Simulation summary

With r2SCAN+rVV10 with HSE06 band edges, we obtain for Th (100) on MgO (100) (remark: this method failed a lab check: a barrier's change between two metals on one substrate) an electron barrier of 2.12 eV and a hole barrier of 4.57 eV.
In experiments on Ru on TiO2, the Schottky barrier for electrons is 0.6 eV (in air, 400 A thick Ru film; falls to zero in hydrogen). With r2SCAN+rVV10 with HSE06 band edges, we obtain for Ru (0001) on TiO2 (101) (P4_2/mnm) (remark: this method failed a lab check: a barrier's change between two metals on one substrate) an electron barrier of 0.903 eV and a hole barrier of 2.47 eV.
With r2SCAN with HSE06 band edges, we obtain for ScSi/BAs (110) (remark: this method failed a lab check: a barrier's change between two contacts on one III–V crystal; this method failed a lab check: a barrier's change between two nitrides or other such compounds on Si or Ge) an electron barrier of 1.49 eV and a hole barrier of 0.266 eV.
With r2SCAN+rVV10 with HSE06 band edges, we obtain for monolayer Sb2Te3 on Cu(100) (remark: this method failed a lab check: a barrier's change between two contacts, against spectra) an electron barrier of -0.278 eV and a hole barrier of 1.01 eV.
With r2SCAN+rVV10 with HSE06 band edges, we obtain for Sr-terminated SrZrO3 (101) (orthorhombic perovskite structure) with a CoAl (110) overlayer an electron barrier of 1.45 eV.
Calculations on In (110) on hexagonal GaN (11-20), fit 2 with r2SCAN+rVV10 with HSE06 band edges (remark: this method failed a lab check: a barrier's change between two metals on one substrate) yield an electron barrier of 0.970 eV and a hole barrier of 2.23 eV.
With r2SCAN+rVV10 with HSE06 band edges, we obtain for Im-3m V(100) on F-43m GaSb(100), fit 2 (remark: this method failed a lab check: a barrier's change between two metals on one substrate) an electron barrier of 0.109 eV and a hole barrier of 0.506 eV.